First-principles data

According to r2SCAN+rVV10, the reaction CH3* + H* → CH4(g) (recombinative desorption) at two neighbouring top atoms (N-CH3 and N-H) on H-terminated GaN(000-1) apart from the reaction site (H on three top atoms in four, 1.05 nm² cell) (remark: this method missed its lab check on barriers; a higher saddle may lie on the way; a spin crossing wasn't calculated; the saddle covers only part of the step) has an E_act of 3.91 eV.
At the LDA on r2SCAN+rVV10 geometries level, a free-standing (001) film of 4 cation layers cut from monoclinic (P21/c) HfO2 (with 2 × (O replaced by 2 F) on each face per 26 Å² cell) (remark: not checked against measurements) shows a specific surface energy (mean of both faces, relative to the crystal and free HF and H2O at 0 K) of -1.01 J/m^2, an E_form referenced to monoclinic P21/c bulk and free molecular HF and H2O at 0 K of -417.7 meV per cation, a total-energy change per oxygen atom of the bare film replaced by 2 F, with uptake of HF and release of H2O (exothermic if negative) of -2.452 eV and a magnitude of the vacuum-level offset between the two faces of 0.00 eV.
According to B3LYP-D4/C-PCM, the second transition state in the aqueous cleavage of the Si-O bond of Si(OH)3-OHf(OH)3 (a cluster model of a silicate of Hf) by acid hydrolysis with H3O⁺ (3 further explicit waters, etchant at 1 mol/L, associative path; at this point: H transfer) has a Si-O bond distance (bond to the leaving group) of 1.727 Å and a modulus of the imaginary frequency ωi of 580 cm⁻¹.
At the rev-vdW-DF2 level, H2* + Br* → HBr* + H* on Mo(110) (3.6 Br/nm² precoverage) (1.12 nm² cell) (remark: not checked against measurements) shows a reaction energy with each species adsorbed separately of 1.35 eV.
At the r2SCAN+rVV10//rev-vdW-DF2 level, the Langmuir–Hinshelwood step cyclo[CCH(O)CH2CH2CCHCH2CH](a) + O(a) → cyclo[CCH(O)CH2CH2CCHCHCH](a) + OH(a) over Rh(211) (remark: not checked against measurements; the slab's lower magnetic state isn't used) shows a reaction energy with each species adsorbed separately of -0.87 eV.
According to PBEsol + Landauer transport, nitrogen at a coherent Σ3 (111)[1-10] twin boundary in face-centered cubic copper (interstitial, 3.01 solute atoms per nm²) (remark: the same calculation in r2SCAN missed its lab check on pure metals' clean boundaries; may not be converged) has an increase in resistance-area product over the clean boundary of 0.495 fΩ m², a resistance–area product (RA) of 0.522 fΩ m², a mean electron reflectance of 36.8 % and a Landauer conductance per unit area of 0.7047 ×10¹⁵ S/m².
According to r2SCAN meta-GGA, a Ga atom (bonded to 5 O at 1.87 to 1.99 Å) in a-In-Ga-O (cation ratio In:Ga = 1:2) (defect-free, quenched sample 2) (remark: such values missed their lab check; a learned potential made the glass) has a ⁷¹Ga quadrupole coupling constant (C_Q) of -6.1 MHz and an asymmetry parameter η of the electric field gradient tensor of 0.51.
According to r2SCAN meta-GGA, slip by 1/3[-12-10] on (10-10) in Ru (P63/mmc) (under 2% compressive biaxial strain in the plane) (remark: not checked against measurements) has an unstable stacking fault energy γ_usf with relaxation only normal to the slip plane of 1059 mJ/m², a fractional slip displacement at the energy maximum, relaxed only along the plane normal of 0.38 and a maximum restoring stress, relaxation along the plane normal only of 17.26 GPa.
According to r2SCAN+rVV10, Si0.5Ge0.5(100)-(2×1) with one H per dimer atom, at an adsorbed HF amount of 1.6 nm⁻² (1.23 nm² cell) (remark: a rebuilt layer, which a real surface needn't reach; from a provisional projection; one random arrangement of the alloy) has a mean ICOHP of the intact back bonds to Ge, Si before the modification (surface Ge bonded to 1 H of the added atoms) of -5.25 eV and a mean ICOHP of the intact back bonds to Ge, Si after the modification (surface Ge bonded to 1 H of the added atoms) of -5.33 eV.
According to ωB97X-D3(BJ), gaseous GaCl2Br⁺ (doublet, cation of: bromodichlorogallium) has a zero-point vibrational energy of 0.093 eV.
According to PBEsol + a Boltzmann size-effect model, eta2-CuAl (averaged over orientations, single crystal with fully diffuse surfaces) (remark: not checked against measurements; its bulk resistivity comes from a calculation that missed its lab check) has an electrical resistivity at T = 295 K for a square cross-section interconnect line with 5 nm width of 29.8 uOhm cm, an electrical resistivity at T = 295 K for a square cross-section interconnect line with 10 nm width of 17.3 uOhm cm, an electrical resistivity at T = 295 K for a square cross-section interconnect line with 20 nm width of 11.0 uOhm cm and an electrical resistivity at T = 295 K for a square cross-section interconnect line with 50 nm width of 7.11 uOhm cm.
According to rev-vdW-DF2, adsorbed CH3C(CH3)O on Ir(111) (remark: this method missed its lab check) has an E_ads (negative if bound) of -0.82 eV and a formation energy relative to CH4(g), H2O(g) and H2(g) of 2.05 eV.
According to r2SCAN+rVV10//rev-vdW-DF2, Mo(HBr)(NH2)Br2* → Mo(NH2)Br2* + HBr* on the Mo/N-terminated β-Mo2N(001) surface (remark: the same calculation in rev-vdW-DF2 missed its lab check) has an activation energy from the adsorbed reactant of 0.46 eV.
At the RPBE on rescaled rev-vdW-DF2 geometries level, the NiSi(111) slab with one Pd atom substituted at the Ni site 1.7 Å below its Ni/Si-terminated surface (axes b < a < c) (remark: the same calculation in rev-vdW-DF2 missed its lab check on pure metals) shows a substitution energy of Pd for Ni relative to solid Pd and ferromagnetic bulk Ni of 0.14 eV and an energy of the impurity at this site relative to the same kind of site 4.0 Å deep (negative means more stable here) of -0.07 eV.
According to LAK on r2SCAN geometries, a Zn atom (bonded to 4 O; 3.24 Å from the defect) at an O vacancy holding one H (charge +1; as H on metal; the missing O was bonded to 2 In and 2 Zn; nearest metals In at 2.2 Å, Zn at 2.3 Å, Zn at 3.2 Å, In at 3.3 Å and Ga at 3.5 Å) in low-density amorphous InGaZnO4 (5.24 g/cm³) (remark: such values missed their lab check; a learned potential made the glass; includes a lasting rearrangement of the glass; the sign means little, as η is near 1) has a ⁶⁷Zn NQCC (C_Q) of 30.9 MHz.
At the PBEsol on r2SCAN geometries level, interstitial ruthenium (Ru_{i}) diffusion in Nb (#229) (remark: not checked against measurements) shows a dissolution energy of Ru at the rate-limiting saddle point (reference: bulk ruthenium) of 2.88 eV.
According to PBEsol at r2SCAN's lattice, the complex formed by a silicon antisite on the nitrogen site and silicon-site germanium (Si_{N}–Ge_{Si}) in beta-Si3N4 (#176) (charge +3, Cs symmetry, local vibrational mode: the 3rd highest of 4, mostly of atoms other than the defect's Si, in a phonon gap) (remark: its lab check passed, but had no case like this; may lie within the host's longitudinal optical band) has a vibrational frequency in the harmonic approximation of 768 cm⁻¹.
According to PBE0-D3(BJ)//ωB97X-D3(BJ), the reaction ZrCl3I(g) + e⁻ → ZrCl2I(g) + Cl⁻(g) (remark: not checked against measurements) has a thermodynamic threshold energy at 0 K of 1.33 eV.
At the PBEsol on HSE06 geometries level, Fe on In's site in bixbyite In2O3 (Ia-3) (charge +2, spin 3/2, on the In site with 6 O at a mean 2.18 Å, about S6 symmetry, nucleus: In with 6 O at 2.11 to 2.25 Å, 3.84 Å from the atom with the most spin, mean of 6 alike) (remark: the isotropic part lacks core polarization) shows a ¹¹⁵In isotropic hyperfine constant of 2.73 MHz and an axial hyperfine parameter b for indium-115 (with A∥ = a + 2b) of 0.47 MHz.
According to DFT (PBEsol), randomly distributed Ti vacancies in TiSi2 (#70) (11.9 per 100 lattice sites, or 36% of the Ti sites) has a d_min(Ti–Ti) of 2.90 Å, a minimum Ti–Si nearest-neighbor distance of 2.45 Å and a d_min(Si–Si) of 2.32 Å.
At the r2SCAN meta-GGA level, an ordered substitutional alloy with Ge occupying 1/16 of the Si sites in Si (#227) (neutral Si15Ge cell of symmetry F-43m, in tension along [111], other stresses relaxed) shows an interatomic distance for the most elongated Si–Si neighbor pair under 12.5% tensile strain of 2.615 Å, an interatomic distance for the most elongated Si–Si neighbor pair under 15% tensile strain of 2.688 Å, an interatomic distance for the most elongated Si–Si neighbor pair under 17.5% tensile strain of 2.762 Å, an interatomic distance for the most elongated Si–Si neighbor pair under 20% tensile strain of 2.853 Å and an interatomic distance for the most elongated Si–Si neighbor pair under 22.5% tensile strain of 2.954 Å.
At the r2SCAN+rVV10 level, the reaction O-HfBr3* + H2O + H2O → O-HfBr2(OH)* + HBr + H2O (co-reactant's ligand exchange; following O-H* + HfBr4 → O-HfBr3* + HBr; the grafted Hf is bonded to one O and one OH of the surface) on α-cristobalite SiO2(101) with 4.9 single silanols per nm² (1.63 nm² cell) (remark: the saddle covers only part of the step) shows a ΔZPE‡ (transition state minus adsorbed state) of -0.12 eV and a zero-point correction to ETS, with the separated reactants as the zero of energy of 0.12 eV.
According to r2SCAN on r2SCAN+rVV10 geometries, a C atom (bonded to H, 2 C and Ru; one of 10 alike) of gaseous bis(cyclopentadienyl)ruthenium (RuCp2) (isolated molecule) has an initial-state Bader charge of C (no core hole) of -0.07 e and a Q_Bader of C (final state, incl. core-hole charge) of -1.21 e.
According to rev-vdW-DF2, Hf(OEt)4 adsorbed on TiN(111), with a full layer of NH in the places of the next N (coverage 0.68 per nm², intact) (remark: not checked against measurements; an idealized termination; counts from the monomer, though the vapour can be largely dimers) has an adsorption energy E_ads (negative = exothermic) of -1.03 eV.
According to ωB97M-V//ωB97X-D3(BJ), dissociative ionization of gaseous IrOI into IrO + I⁺ + 2 e⁻ by electron impact (remark: not checked against measurements; includes a large, rough spin-orbit shift; a ground state's spin is unsure; spin-contaminated) has a thermodynamic threshold energy at 0 K of 12.95 eV.
According to PBEsol on HSE06 geometries, oxygen-site carbon (C_{O}) in HfZrO4 (#7) (polar orthorhombic phase, Hf and Zr in alternate (001) planes, charge +3, spin 1/2, on the O site with 2 Hf and 2 Zr at a mean 2.19 Å, about C1 symmetry, nucleus: O with 2 Zr at 2.12 to 2.30 Å and 2 Hf at 2.12 to 2.33 Å, 2.76 Å from the atom with the most spin) has an isotropic hyperfine interaction with the oxygen-17 nucleus of -10.7 MHz, an A_dip(¹⁷O) (A∥ = A_iso + 2A_dip) of -4.97 MHz and a Voronoi atomic spin population ρ of 0.036 electrons.
According to r2SCAN meta-GGA, GaN (P63mc) at a doping level of 2.7×10²¹ cm⁻³ (6.25% substitution of Ga by Ge) (periodic array of neutral dopants, at the undoped r2SCAN lattice, no spin-orbit coupling) (remark: the same calculation in HSE06 missed its lab check) has an optical band gap widening of the undoped host with the same number of electrons in the rigid-band model of 2.209 eV, a rigid-band conductivity effective mass of the pure host at the same free-electron density of 0.638 mₑ and a bare plasma frequency ωp of the pristine host under rigid-band n-type doping to the same carrier density of 2.44 eV.
According to scalar-relativistic MP2, a single gas-phase pair of neutral Fe and Cu atoms (lowest electronic state found, head-on collision, by centre-of-mass energy) (remark: not checked against measurements) has a classical turning point at 3000 eV of 0.3738 Å.
According to RPBE, TaN (#187) (WC-type structure, in tension along [10-10], other stresses relaxed) has a true stress in tension at 15% strain of 55.2 GPa, a true stress in tension at 17.5% strain of 57.9 GPa, a true stress in tension at 18.8% strain of 58.0 GPa, a true stress in tension at 20% strain of 57.6 GPa, a true stress in tension at 21.2% strain of 56.9 GPa and a true stress in tension at 22.5% strain of 53.1 GPa.
According to r2SCAN meta-GGA, interstitial H at the Σ11 (113)[1-10] symmetric tilt grain boundary in fluorite NiSi2 (one solute atom per 0.72 nm²) (remark: not checked against measurements) has an interstitial segregation energy from bulk NiSi2 at the lowest-energy segregation site (negative if exothermic) of -1.22 eV.
According to ωB97X-D3(BJ), the gas-phase abstraction Ir(acac)(cod) + OH → Ir(CH3C(O)CHC(CH2)O)(cod) + H2O (acac: acetylacetonate, cod: 1,5-cyclooctadiene) has a length of the reacting C–H bond in the first reactant of 1.10 Å, a Mayer bond order of the reacting C-H bond in the first reactant of 0.95, a Hirshfeld atomic charge on iridium in reactant 1 of 0.20 e and a q_Hirshfeld(C) at the reaction site in the first reactant of -0.11 e.
According to BEEF-vdW on rescaled rev-vdW-DF2 geometries, inward diffusion of O at the Ru/Si-terminated CsCl-type RuSi(110) surface (1.4 O atoms/nm², from its most stable site up to 2.15 Å deep to that 2.15 to 4.3 Å deep) (remark: not checked against measurements) has an overall electronic energy barrier (w/o ZPVE) of 0.76 eV.